CH2CO adsorbed on the Mo (321) facet was studied in rev-vdW-DF2, where its adsorption zero-point energy difference, adsorbed minus free state equals 0.02 eV, its Bader net charge Q_ads equals -1.36 e, its ΔWF on adsorption, 1.11 nm² per adsorbate equals 0.12 eV and its highest adsorbate normal-mode frequency (harmonic approximation) equals 2666 cm^-1.

Within rev-vdW-DF2, PH3 adsorbed on Si-terminated t-MoSi2(112) is found to have an adsorption zero-point energy difference, adsorbed minus free state of 0.07 eV, a Bader net charge Q_ads of 0.02 e, a ΔWF on adsorption, 1.24 nm² per adsorbate of -0.84 eV and a highest adsorbate normal-mode frequency (harmonic approximation) of 2368 cm^-1.